DFT results

formula	space group	case	theory	remark	average phonon-defect scattering rate at 2 THz due to the mass difference only [ns⁻¹]	average phonon-defect scattering rate at 3 THz due to the mass difference only [ns⁻¹]	average phonon-defect scattering rate at 4 THz due to the mass difference only [ns⁻¹]	average phonon-defect scattering rate at 6 THz due to the mass difference only [ns⁻¹]	average phonon-defect scattering rate at 8 THz due to the mass difference only [ns⁻¹]	average phonon-defect scattering rate at 12 THz due to the mass difference only [ns⁻¹]
3C-SiC	F-43m	V on C's site, charge +3, V relaxed off the site, like an interstitial beside a vacancy, no free-carrier scattering, 1e20 defects/cm³	HSE06 (partly with r2SCAN force constants) + T-matrix and Boltzmann transport	the same calculation in r2SCAN missed its lab check on dopants that give free carriers	0.14	0.83	3.4	40	110	40